wurtzite GaN [P63mc], Cu on Ga's site, charge +1, spin 3/2, about C3v symmetry, nucleus: Ga with 4 N at 1.93 to 1.97 Å, 3.2 Å from the atom with the most spin, mean of 9 alike | PBEsol on HSE06 geometries | C$_Q$(⁶⁹Ga): 7.55 MHz | integrated spin magnetization in the atom's Voronoi volume: 0.005 electrons